DFT results

Compound  System  Method  Remark  Adsorption energy prior to reaction (negative values indicate binding) [eV]  Energy of the separated products relative to the separated reactants [eV]  net energy change from isolated reactants to isolated products at the most favorable site examined [eV]  ΔE (separated reactants → adsorbed products, before desorption) [eV]  Energy cost of releasing the product molecule from the surface into the gas phase [eV]
α-cristobalite SiO2(101) with a single-silanol surface concentration of 4.9 × 10¹⁴ cm⁻²  reaction O-H* + SnEt4 → O-SnEt3* + C2H6 (first ligand exchange), 1.63 nm² cell  r2SCAN+rVV10  not checked against measurements  -0.70  -1.45  -1.51  -1.76  0.31